DFT results

formula & space group & theory & result \\
\hline
In$_{8}$N$_{5}$As$_{3}$ & Pm & PET-OMat-S (machine-learned potential) & lowest optical phonon frequency at Γ (imaginary shown as negative) 38.41 cm^-1 \\
C1b MnPtSb & - & PBE & lowest optical phonon frequency at Γ (imaginary shown as negative) 157.3 cm^-1 \\
ScGaN$_{2}$ & R$\bar{3}$m & PBE & lowest optical phonon frequency at Γ (imaginary shown as negative) 125.4 cm^-1; mean clamped-ion dielectric constant 9.075 \\
NiW & P4/mmm & PBE & lowest optical phonon frequency at Γ (imaginary shown as negative) 171.1 cm^-1 \\